Computed values

With r2SCAN, we obtain for a (110)-oriented surface of Y-Au-In compound Y₂Au₂In (space group P4/mbm, tetragonal) (Y-terminated, with 2 In beneath) an E_vac − EF of 3.54 eV.
With r2SCAN, we obtain for the (100) surface of Th2NiB10 (space group Pbam) (ending in half a plane of ThB2 over ThB2) an E_vac − EF of 3.03 eV.
Calculations on a (101)-oriented surface of Tb-Cr-Al compound TbCr₄Al₈ (space group I4/mmm, tetragonal) (terminated by half a plane of Al, with Al and Cr₂Al₂ beneath) with r2SCAN yield an E_vac − EF of 4.37 eV.
With r2SCAN, we obtain for a (101)-oriented surface of calcium gold zinc silicide CaAuZnSi₂ (space group I-4m2, tetragonal) (terminated by half a plane of Ca, with Au beneath) an E_vac − EF of 3.15 eV.
With r2SCAN, we obtain for a (31-1)-oriented surface of gadolinium molybdenum carbide Gd₂Mo₂C₃ (space group C2/m, monoclinic) (Mo-terminated, with Gd₂C₃ beneath) an E_vac − EF of 3.51 eV.
Calculations on a (101)-oriented surface of lanthanum nickel silicide LaNi₂Si₂ (space group I4/mmm, tetragonal) (terminated by half a plane of La, with Ni beneath) with r2SCAN yield an E_vac − EF of 2.84 eV.
Calculations on the (001) surface of Ta4FeP (space group P4/mcc) (ending in FeP over 4 Ta) with r2SCAN yield an E_vac − EF of 4.39 eV.
Calculations on the (20-1) surface of Ca2Zn3Ga (space group Cm) (ending in CaZn over Zn) with r2SCAN yield an E_vac − EF of 2.78 eV.
Calculations on a (210)-oriented surface of titanium niobium nitride Ti₃NbN₄ (space group Pm-3m, cubic) (terminated by NbN (out of TiNbN₂), with Ti₂N₂ beneath) with r2SCAN yield an E_vac − EF of 2.98 eV.
Calculations on a (001)-oriented surface of sodium ytterbium cadmium antimonide Na₂YbCdSb₂ (space group Pmc2₁, orthorhombic) (Na-terminated, with Yb beneath) with r²SCAN+rVV10 yield an E_vac − EF of 2.95 eV.
With r2SCAN, we obtain for ThCr2Si2-type BaRh₂As₂(101) surface (terminated by half a plane of Ba, with Rh beneath) an E_vac − EF of 2.31 eV.
With r2SCAN, we obtain for the (0001) surface of CaGe2 (space group P63mc) (ending in half a plane of Ca over Ge) an E_vac − EF of 2.52 eV.
Calculations on a (114)-oriented surface of Ru-Zn compound RuZn₃ (space group I4/mmm, tetragonal) (RuZn₃-terminated, with RuZn₃ beneath) with r2SCAN yield an E_vac − EF of 4.70 eV.
Calculations on a (011)-oriented surface of lanthanum tin nitride La₃SnN₂ (space group Pmmn, orthorhombic) (Sn-terminated, with La₂N beneath) with r²SCAN+rVV10 yield an E_vac − EF of 2.90 eV.
With r2SCAN, we obtain for γ-Au₅Zn₈(100) surface (space group I-43m, cubic) (Au₂Zn₄-terminated, with Au₂Zn₄ beneath) an E_vac − EF of 4.40 eV.
Calculations on a (001)-oriented surface of La-Ga-Sn compound La₃Ga₂Sn₃ (space group Cmcm, orthorhombic) (terminated by half a plane of Ga, with 2 La beneath) with r2SCAN yield an E_vac − EF of 2.91 eV.
With r2SCAN, we obtain for a (100)-oriented surface of Fe-Co-Al compound FeCo₃Al₂ (space group P4/mmm, tetragonal) (terminated by 3 Co, with FeAl₂ beneath) an E_vac − EF of 4.19 eV.
Calculations on a (011)-oriented surface of manganese iron boride MnFe₂B₄ (space group Immm, orthorhombic) (Mn-terminated, with B beneath) with r2SCAN yield an E_vac − EF of 4.37 eV.
Calculations on a (001)-oriented surface of copper vanadium oxide Cu₂V₆O₁₅ (space group P-1, triclinic) (terminated by 2 V, with 2 O beneath) with r2SCAN yield an E_vac − EF of 4.30 eV.
With r2SCAN, we obtain for a (110)-oriented surface of Mo-Pt compound MoPt₂ (space group Immm, orthorhombic) (MoPt₂-terminated, with MoPt₂ beneath) an E_vac − EF of 5.24 eV.
Calculations on C15b Laves phase MgCu₄Sn(100) surface (terminated by 2 Cu, with Sn beneath) with r2SCAN yield an E_vac − EF of 4.36 eV.
Calculations on a (01-11)-oriented surface of barium ruthenium oxide Ba₆Ru₃O₁₄ (space group P3, trigonal) (Ba-terminated, with O beneath) with r2SCAN yield an E_vac − EF of 1.94 eV.
With r2SCAN, we obtain for the (110) surface of GdIr2 (space group Fd-3m) (ending in half a plane of Ir over GdIr) an E_vac − EF of 4.14 eV.
Calculations on La₆AsTe₃S₂(10-1) surface (space group C2/m, monoclinic) (terminated by 3 La, with AsTe₃S₂ beneath) with r²SCAN+rVV10 yield an E_vac − EF of 2.64 eV.
With r2SCAN, we obtain for a (0001)-oriented surface of La-Mg-Al compound LaMg₂Al₉ (space group R-3m, rhombohedral) (terminated by half a plane of Al, with Mg beneath) an E_vac − EF of 4.00 eV.
Calculations on a (110)-oriented surface of Sc-Ni compound Sc₂Ni (space group Fd-3m, cubic) (terminated by half a plane of Ni, with Sc₃Ni₂ beneath) with r2SCAN yield an E_vac − EF of 3.36 eV.
With r2SCAN, we obtain for the (10-11) surface of CaPd5 (space group P6/mmm) (ending in CaPd2 over Pd) an E_vac − EF of 4.11 eV.
With r2SCAN, we obtain for the (100) surface of Nb2CrB2 (space group P4/mbm) (ending in Cr over B) an E_vac − EF of 3.92 eV.
With r2SCAN, we obtain for a (110)-oriented surface of yttrium bismuth oxide YBi₁₂O₂₀ (space group I23, cubic) (Bi-terminated, with 2 O beneath) an E_vac − EF of 4.49 eV.
Calculations on a (10-11)-oriented surface of Ni-Sn compound Ni₃Sn (space group P6₃/mmc, hexagonal) (terminated by 2 Ni, with NiSn beneath) with r2SCAN yield an E_vac − EF of 4.39 eV.
With r2SCAN, we obtain for the (001) surface of Ir4Ge5 (space group P-4c2) (ending in half a plane of IrGe2 over Ir) an E_vac − EF of 4.80 eV.
With r2SCAN, we obtain for a (010)-oriented surface of yttrium nickel germanide Y₃Ni₂Ge₃ (space group Cmcm, orthorhombic) (terminated by 2 Y, with 2 Ge beneath) an E_vac − EF of 2.91 eV.